Pd5Ag2Au [Cmmm] was studied in hybrid DFT (HSE06), where its volume per atom equals 15.9 Å3/atom.
Within DFT (r2SCAN), Cl substituting for Se (next to 1 Cd, 2 In and 1 Li) in LiCdInSe3 [Cm] (1 in 18) (remark: doubtful) is found to have an energy of substitution of 0.54 eV.
Within DFT (r2SCAN), LaY3Hf2Zr2O14 [C2/m] is found to have a LaY3Hf4O14–LaY3Zr4O14 mixing energy (R-3m endmembers as reference) of -0.045 meV per atom.
AlB2-type NbB2 [P6/mmm] was studied in DFT-LDA, where its electronic density of states near the Fermi level (within about 0.4 eV) equals 0.331 states/eV per atom.
Within DFT-LDA, the neutral sodium vacancy in sodium hydroselenide [Ama2] (24-atom host supercell) is found to have a total spin moment per cell of 1 μ_B and a maximum spin magnetic moment on a single atom of 0.025 μ_B.
Within DFT (r2SCAN), a neutral Al vacancy (5-fold site) in Al2O3 [P63/mmc] (40-atom cell, Al-rich) is found to have a formation energy E_f of 12.56 eV.
Rh21Ni2Pt [Immm] was studied in PET-OMat-S (machine-learned potential), where its bulk elastic modulus equals 239 GPa.
Rh substituting for Zn in ZnTe [P6422] (1 in 12) was studied in vdW-DF-cx (remark: doubtful: the moment doesn't fit the electron count, so bands are partly filled on this k-mesh), where its theoretical energy gap between occupied and unoccupied states equals 0.000 eV.
purple plague (AuAl2) [Fm-3m] was studied in r²SCAN+SOC, where its electronic density of states near the Fermi level (within about 0.4 eV) equals 0.279 states/eV per atom.
The (110) surface of cubic BaF2 [Fm-3m] (10.9 Å film) was studied in HISS+SOC, where its EA equals 0.47 eV.
Within vdW-DF2, a neutral Ni vacancy in Ba4Ni [Fdd2] (30-atom cell) is found to have an electronic density of states near the Fermi level (within about 0.4 eV) of 1.123 states/eV per atom.
Within BEEF-vdW, the (110) surface of Ba4SbS2 [Cmcm] (8.9 Å film) (remark: doubtful: the gap is so narrow that the bands may be crossed or inverted) is found to have a theoretical band gap of 0.02 eV.
ZrSe2Cl2 [C2/m] was studied in HSE06+D3, where its theoretical minimum vertical band gap equals 1.990 eV.
Within vdW-DF3-opt2, the (110) surface of TaMoNiAl [F-43m] (4.3 Å film) is found to have a workfunction of 4.59 eV.
Within r²SCAN+SOC, the (11-20) surface of ZnWN2 [P63/mmc] (4.3 Å film) (remark: doubtful: it includes the strain energy of another functional's geometry) is found to have an E_surf of 2.61 J m-2.
Within DFT (r2SCAN), a monoclinic Cu2SiS3(010) slab (slab thickness = 5.5 Å) is found to have a workfunction of 5.54 eV.